Computed values

At the r²SCAN+rVV10 level, Ta5Mo5S2 (Immm) shows a depth of a free layer's highest filled level below the vacuum's of 5.59 eV, a step in the vacuum level across a free layer of 0.00 eV, a theoretical excess of a free layer's band gap over the crystal's of 0.00 eV and a net moment of a free layer of 0 μB per nm². At the optB86b-vdW level, 2H-niobium(IV) sulfide shows a depth of a free layer's highest filled level below the vacuum's of 6.22 eV, a step in the vacuum level across a free layer of 0.00 eV, a theoretical excess of a free layer's band gap over the crystal's of 0.00 eV, a net moment of a free layer of 0 μB per nm² and an exfoliation energy of 29.2 meV/Å².